Simulation summary

vanadium tin oxide VSnO4 in I41md by PW91 → largest local magnetic moment (spin contribution) 0.997 Bohr magnetons
AsGaInN in R3m, neutral point defect As_In, 28-site supercell by DFT (r2SCAN) → N(E) within ~0.4 eV of EF 0.057 states/eV per atom
scandium aluminum nitride ScAl3N4 in P3m1, point defect Cd_Al (site 1 of 3), site fraction 1/12 by DFT (LDA) (remark: doubtful) → total magnetization of the cell 1 Bohr magnetons
K4ZnP2 in R-3m, (11-20) surface, 5.6 Å film by DFT (PBE) → ionisation energy 1.44 eV
TiTaGe2Si2 in F222 by PET-OMat-S (machine-learned potential) → volume 15.3 Å^3/atom
ilmenite-type MgGeO3 in R-3, (0001) surface, 13.8 Å film by DFT (r2SCAN) → ionisation energy 6.12 eV
Ga6N5P in Cm by DFT (PBEsol) → volume 12.6 Å^3/atom
CrMoO6 in Pm by r2SCAN+rVV10 → largest normal-mode wavenumber at the simulation cell's Brillouin-zone center 1057 cm^-1